{"formula": "zinc-blende GaAs", "sg": "F-43m", "case": "(111) plane strained biaxially by +1.5%", "xc": "DFT (PBE)", "energy relative to the unstrained cell [meV/atom]": 4.126, "mean in-plane stress, positive in tension [GPa]": 1.928}